Simulation summary

Task: estimate the r²SCAN+rVV10 result for melt-quenched amorphous AlTaHfLaOx (Al:Ta:Hf:La = 31:26:23:20) (remark: a learned potential made the glass).
Answer: harmonic heat capacity (100 K) 0.142 J/(g K), harmonic heat capacity (150 K) 0.211 J/(g K), harmonic heat capacity (200 K) 0.266 J/(g K), harmonic heat capacity (250 K) 0.309 J/(g K), harmonic heat capacity (300 K) 0.341 J/(g K) and harmonic heat capacity (400 K) 0.383 J/(g K)

Task: estimate the r²SCAN+rVV10 result for melt-quenched amorphous Ge–Sb–Se (7 at.% Ge, 31 at.% Sb and 62 at.% Se) (remark: a learned potential made the glass).
Answer: harmonic heat capacity (500 K) 0.268 J/(g K) and harmonic heat capacity (600 K) 0.269 J/(g K)

Task: estimate the r²SCAN+rVV10 result for melt-quenched amorphous indium silicon oxide (Si/(In+Si) = 0.08) (remark: a learned potential made the glass).
Answer: harmonic heat capacity (500 K) 0.431 J/(g K) and harmonic heat capacity (600 K) 0.444 J/(g K)

Task: estimate the r2SCAN meta-GGA result for a-Fe–Nb–Si–B (63 at.% Fe, 7 at.% Nb, 18 at.% Si and 12 at.% B) (remark: a learned potential made the glass).
Answer: harmonic heat capacity (100 K) 0.231 J/(g K), harmonic heat capacity (150 K) 0.330 J/(g K), harmonic heat capacity (200 K) 0.390 J/(g K), harmonic heat capacity (250 K) 0.426 J/(g K), harmonic heat capacity (300 K) 0.449 J/(g K) and harmonic heat capacity (400 K) 0.476 J/(g K)

Task: estimate the r²SCAN+rVV10 result for melt-quenched amorphous As–Se–S (5 at.% As, 10 at.% Se and 85 at.% S) (remark: a learned potential made the glass).
Answer: harmonic heat capacity (100 K) 0.347 J/(g K), harmonic heat capacity (150 K) 0.440 J/(g K), harmonic heat capacity (200 K) 0.501 J/(g K), harmonic heat capacity (250 K) 0.541 J/(g K), harmonic heat capacity (300 K) 0.566 J/(g K) and harmonic heat capacity (400 K) 0.596 J/(g K)

Task: estimate the r²SCAN+rVV10 result for melt-quenched amorphous Hf-Sr-O-N (cation ratio Hf:Sr = 72:28, N/(N+O) = 0.18) (remark: a learned potential made the glass).
Answer: harmonic heat capacity (500 K) 0.327 J/(g K) and harmonic heat capacity (600 K) 0.337 J/(g K)

Task: estimate the r²SCAN+rVV10 result for amorphous Zr57Ta27Si10Nb6 oxide (remark: a learned potential made the glass).
Answer: harmonic heat capacity (500 K) 0.481 J/(g K) and harmonic heat capacity (600 K) 0.499 J/(g K)

Q: What does r2SCAN meta-GGA give for a-Co–Hf–Al–Cr (72 at.% Co, 15 at.% Hf, 7 at.% Al and 6 at.% Cr) (remark: a learned potential made the glass)?
A: The harmonic heat capacity (500 K) is 0.326 J/(g K) and the harmonic heat capacity (600 K) is 0.329 J/(g K).

Task: estimate the r²SCAN+rVV10 result for melt-quenched amorphous Si-B-O-N (cation ratio Si:B = 70:30, N/(N+O) = 0.43) (remark: a learned potential made the glass).
Answer: harmonic heat capacity (100 K) 0.217 J/(g K), harmonic heat capacity (150 K) 0.372 J/(g K), harmonic heat capacity (200 K) 0.512 J/(g K), harmonic heat capacity (250 K) 0.636 J/(g K), harmonic heat capacity (300 K) 0.743 J/(g K) and harmonic heat capacity (400 K) 0.910 J/(g K)

Q: What does r²SCAN+rVV10 give for amorphous Hf79Ta21 oxide (remark: a learned potential made the glass)?
A: The harmonic heat capacity (100 K) is 0.118 J/(g K), the harmonic heat capacity (150 K) is 0.174 J/(g K), the harmonic heat capacity (200 K) is 0.217 J/(g K), the harmonic heat capacity (250 K) is 0.250 J/(g K), the harmonic heat capacity (300 K) is 0.274 J/(g K) and the harmonic heat capacity (400 K) is 0.306 J/(g K).

Task: estimate the r²SCAN+rVV10 result for melt-quenched amorphous Zn-doped In2O3 (7 cation % Zn) (remark: a learned potential made the glass).
Answer: harmonic heat capacity (100 K) 0.168 J/(g K), harmonic heat capacity (150 K) 0.242 J/(g K), harmonic heat capacity (200 K) 0.297 J/(g K), harmonic heat capacity (250 K) 0.337 J/(g K), harmonic heat capacity (300 K) 0.365 J/(g K) and harmonic heat capacity (400 K) 0.399 J/(g K)

Task: estimate the r2SCAN meta-GGA result for amorphous Ta50N28B22 (remark: a learned potential made the glass).
Answer: harmonic heat capacity (100 K) 0.0998 J/(g K), harmonic heat capacity (150 K) 0.135 J/(g K), harmonic heat capacity (200 K) 0.162 J/(g K), harmonic heat capacity (250 K) 0.183 J/(g K), harmonic heat capacity (300 K) 0.199 J/(g K) and harmonic heat capacity (400 K) 0.219 J/(g K)

Q: What does r2SCAN meta-GGA give for amorphous Co58Nb18Si17Al7 (remark: a learned potential made the glass; some cells are partly ordered)?
A: The harmonic heat capacity (100 K) is 0.218 J/(g K), the harmonic heat capacity (150 K) is 0.301 J/(g K), the harmonic heat capacity (200 K) is 0.348 J/(g K), the harmonic heat capacity (250 K) is 0.374 J/(g K), the harmonic heat capacity (300 K) is 0.390 J/(g K) and the harmonic heat capacity (400 K) is 0.408 J/(g K).

Task: estimate the r²SCAN+rVV10 result for melt-quenched amorphous TaHfAlZrOx (Ta:Hf:Al:Zr = 40:28:16:16) (remark: a learned potential made the glass).
Answer: harmonic heat capacity (100 K) 0.131 J/(g K), harmonic heat capacity (150 K) 0.199 J/(g K), harmonic heat capacity (200 K) 0.253 J/(g K), harmonic heat capacity (250 K) 0.294 J/(g K), harmonic heat capacity (300 K) 0.325 J/(g K) and harmonic heat capacity (400 K) 0.366 J/(g K)

Task: estimate the r2SCAN meta-GGA result for a-Co–B–P (74 at.% Co, 19 at.% B and 7 at.% P) (remark: a learned potential made the glass).
Answer: harmonic heat capacity (500 K) 0.491 J/(g K) and harmonic heat capacity (600 K) 0.500 J/(g K)

Q: What does r²SCAN+rVV10 give for melt-quenched amorphous Si-Ca-O-N (cation ratio Si:Ca = 87:13, N/(N+O) = 0.43) (remark: a learned potential made the glass)?
A: The harmonic heat capacity (500 K) is 0.942 J/(g K) and the harmonic heat capacity (600 K) is 1.01 J/(g K).

Task: estimate the r²SCAN+rVV10 result for melt-quenched amorphous Si-Mg-O-N (cation ratio Si:Mg = 58:42, N/(N+O) = 0.26) (remark: a learned potential made the glass).
Answer: harmonic heat capacity (100 K) 0.252 J/(g K), harmonic heat capacity (150 K) 0.424 J/(g K), harmonic heat capacity (200 K) 0.569 J/(g K), harmonic heat capacity (250 K) 0.687 J/(g K), harmonic heat capacity (300 K) 0.783 J/(g K) and harmonic heat capacity (400 K) 0.922 J/(g K)

Task: estimate the r²SCAN+rVV10 result for melt-quenched amorphous B-Ca-Al-O-N (cation ratio B:Ca:Al = 58:37:5, N/(N+O) = 0.44) (remark: a learned potential made the glass).
Answer: harmonic heat capacity (500 K) 1.04 J/(g K) and harmonic heat capacity (600 K) 1.10 J/(g K)

Task: estimate the r2SCAN meta-GGA result for amorphous Fe70B20Co10 (remark: a learned potential made the glass).
Answer: harmonic heat capacity (500 K) 0.499 J/(g K) and harmonic heat capacity (600 K) 0.508 J/(g K)

Q: What does r²SCAN+rVV10 give for melt-quenched amorphous Ge–As–Sb–Te (22 at.% Ge, 29 at.% As, 10 at.% Sb and 39 at.% Te) (remark: a learned potential made the glass)?
A: The harmonic heat capacity (100 K) is 0.188 J/(g K), the harmonic heat capacity (150 K) is 0.217 J/(g K), the harmonic heat capacity (200 K) is 0.230 J/(g K), the harmonic heat capacity (250 K) is 0.237 J/(g K), the harmonic heat capacity (300 K) is 0.241 J/(g K) and the harmonic heat capacity (400 K) is 0.245 J/(g K).

Task: estimate the r²SCAN+rVV10 result for amorphous Si45N39C16 at 2.666 g/cm³ (remark: a learned potential made the glass).
Answer: harmonic heat capacity (500 K) 0.990 J/(g K) and harmonic heat capacity (600 K) 1.06 J/(g K)

Task: estimate the r²SCAN+rVV10 result for melt-quenched amorphous Si-Al-O-N (cation ratio Si:Al = 58:42, N/(N+O) = 0.55) (remark: a learned potential made the glass).
Answer: harmonic heat capacity (500 K) 0.979 J/(g K) and harmonic heat capacity (600 K) 1.04 J/(g K)

Q: What does r²SCAN+rVV10 give for melt-quenched amorphous P–Te–Se (5 at.% P, 25 at.% Te and 70 at.% Se) (remark: a learned potential made the glass)?
A: The harmonic heat capacity (500 K) is 0.276 J/(g K) and the harmonic heat capacity (600 K) is 0.278 J/(g K).

Task: estimate the r²SCAN+rVV10 result for melt-quenched amorphous SiBPOx (Si:B:P = 50:44:6) (remark: a learned potential made the glass).
Answer: harmonic heat capacity (100 K) 0.294 J/(g K), harmonic heat capacity (150 K) 0.441 J/(g K), harmonic heat capacity (200 K) 0.571 J/(g K), harmonic heat capacity (250 K) 0.684 J/(g K), harmonic heat capacity (300 K) 0.782 J/(g K) and harmonic heat capacity (400 K) 0.939 J/(g K)

Q: What does r²SCAN+rVV10 give for melt-quenched amorphous In–Ge–Se–S (20 at.% In, 14 at.% Ge, 50 at.% Se and 16 at.% S) (remark: a learned potential made the glass)?
A: The harmonic heat capacity (100 K) is 0.214 J/(g K), the harmonic heat capacity (150 K) is 0.258 J/(g K), the harmonic heat capacity (200 K) is 0.281 J/(g K), the harmonic heat capacity (250 K) is 0.294 J/(g K), the harmonic heat capacity (300 K) is 0.301 J/(g K) and the harmonic heat capacity (400 K) is 0.310 J/(g K).

Q: What does r2SCAN meta-GGA give for amorphous Ti40Al35C25 (remark: a learned potential made the glass)?
A: The harmonic heat capacity (100 K) is 0.273 J/(g K), the harmonic heat capacity (150 K) is 0.423 J/(g K), the harmonic heat capacity (200 K) is 0.524 J/(g K), the harmonic heat capacity (250 K) is 0.592 J/(g K), the harmonic heat capacity (300 K) is 0.639 J/(g K) and the harmonic heat capacity (400 K) is 0.695 J/(g K).

Q: What does r²SCAN+rVV10 give for melt-quenched amorphous aluminum silicon oxide (Si/(Al+Si) = 0.07) (remark: a learned potential made the glass)?
A: The harmonic heat capacity (100 K) is 0.213 J/(g K), the harmonic heat capacity (150 K) is 0.387 J/(g K), the harmonic heat capacity (200 K) is 0.544 J/(g K), the harmonic heat capacity (250 K) is 0.675 J/(g K), the harmonic heat capacity (300 K) is 0.779 J/(g K) and the harmonic heat capacity (400 K) is 0.923 J/(g K).

Q: What does r²SCAN+rVV10 give for melt-quenched amorphous Si0.738C0.262:H (39 at.% H, 2.186 g/cm3) (remark: a learned potential made the glass; the alloy has partly unmixed)?
A: The harmonic heat capacity (100 K) is 0.334 J/(g K), the harmonic heat capacity (150 K) is 0.518 J/(g K), the harmonic heat capacity (200 K) is 0.668 J/(g K), the harmonic heat capacity (250 K) is 0.787 J/(g K), the harmonic heat capacity (300 K) is 0.884 J/(g K) and the harmonic heat capacity (400 K) is 1.03 J/(g K).

Task: estimate the r²SCAN+rVV10 result for melt-quenched amorphous Al-Si-Hf-O-N (cation ratio Al:Si:Hf = 52:35:13, N/(N+O) = 0.5) (remark: a learned potential made the glass).
Answer: harmonic heat capacity (100 K) 0.163 J/(g K), harmonic heat capacity (150 K) 0.281 J/(g K), harmonic heat capacity (200 K) 0.387 J/(g K), harmonic heat capacity (250 K) 0.476 J/(g K), harmonic heat capacity (300 K) 0.548 J/(g K) and harmonic heat capacity (400 K) 0.651 J/(g K)

Q: What does r²SCAN+rVV10 give for melt-quenched amorphous titanium lead oxide (Pb/(Ti+Pb) = 0.08) (remark: a learned potential made the glass)?
A: The harmonic heat capacity (100 K) is 0.218 J/(g K), the harmonic heat capacity (150 K) is 0.348 J/(g K), the harmonic heat capacity (200 K) is 0.453 J/(g K), the harmonic heat capacity (250 K) is 0.532 J/(g K), the harmonic heat capacity (300 K) is 0.591 J/(g K) and the harmonic heat capacity (400 K) is 0.666 J/(g K).

Task: estimate the r²SCAN+rVV10 result for melt-quenched amorphous BaBSiOx (Ba:B:Si = 38:31:31) (remark: a learned potential made the glass).
Answer: harmonic heat capacity (100 K) 0.228 J/(g K), harmonic heat capacity (150 K) 0.306 J/(g K), harmonic heat capacity (200 K) 0.368 J/(g K), harmonic heat capacity (250 K) 0.418 J/(g K), harmonic heat capacity (300 K) 0.460 J/(g K) and harmonic heat capacity (400 K) 0.525 J/(g K)

Task: estimate the r²SCAN+rVV10 result for melt-quenched amorphous La-Al-O-N (cation ratio La:Al = 52:48, N/(N+O) = 0.29) (remark: a learned potential made the glass).
Answer: harmonic heat capacity (500 K) 0.485 J/(g K) and harmonic heat capacity (600 K) 0.501 J/(g K)